an O vacancy holding one H in amorphous InGaZnO4, Fermi level at the conduction band minimum, against ½O2 and ½H2 by DD-PBE0 (remark: a learned potential made the glass; not checked against measurements) -> standard deviation of the site-dependent formation energy for the charge state q = +1 0.34 eV